The point defect Mo_i in α-gallium nitride was studied in HSE06 (remark: further charges may be stable), where its emission FWHM at 300 K for electron capture in charge state +3 equals 0.52 eV.